DFT results

formula & system & theory & remark & result \\
\hline
amorphous SiO$_2$ surface with an OH density of 4.1 nm⁻² & MoCl5 adsorbed on a full inhibitor layer of benzoic acid (bound by PhCOOH + OH* → C7H5O2* + H2O; 3.4 per nm²), slab cell with a surface area of 1.45 nm² & HSE06-D3(BJ)//r²SCAN+rVV10 & not checked against measurements; one patch of a glass that a learned potential made; the slab has a lower form & molecular adsorption energy (negative if bound) -0.84 eV \\
amorphous HfO$_2$ surface with an OH density of 6.7 nm⁻² & reaction O-H* + Hf(NEtMe)4 → O-Hf(NEtMe)3* + HNEtMe (Hf(NEtMe)4 = tetrakis(ethylmethylamido)hafnium), slab cell with a surface area of 1.19 nm² & rev-vdW-DF2//r²SCAN+rVV10 & not checked against measurements; crowded by its periodic images; one patch of a glass that a learned potential made & reaction energy (from the separated reactants to the separated products) -1.95 eV \\
clean (111) facet of Cu & reaction [C6H6N]* + NiCp2 → C5H5* + [C6H6N]Ni(C5H5) (NiCp2 = bis(cyclopentadienyl)nickel) at a full inhibitor layer of aniline (bound by aniline → C6H6N* + ½ H2; 5.4 per nm²), 1.48 nm² periodic slab, gas held at 10 Pa & transition-state theory on r²SCAN+rVV10 & not checked against measurements; a surface atom is drawn up, over an unknown barrier; from a constrained structure, not a true saddle; with estimated vibrations & log10 of the prefactor of the reaction from the adsorbed state in s⁻¹ (250 °C) 13.1; log10 of the rate constant of the reaction from the adsorbed state in s⁻¹ (250 °C) -17.4 \\
bare W(110) & reaction MoCl5 → MoCl4* + Cl* at a full inhibitor layer of aniline (bound by aniline → C6H6N* + ½ H2; 2.7 per nm²), 1.48 nm² cell, gas at 10 Pa & transition-state theory on rev-vdW-DF2//r²SCAN+rVV10 & not checked against measurements; from a constrained structure, not a true saddle; the inhibitors move aside, over an unknown barrier; with estimated vibrations & Arrhenius activation energy of the reaction from the adsorbed state (400 °C) 0.18 eV; log10 of the rate constant of the reaction from the adsorbed state in s⁻¹ (400 °C) 11.9; log10 of the forward rate per site in s⁻¹, ignoring the reverse reaction (400 °C) 4.1 \\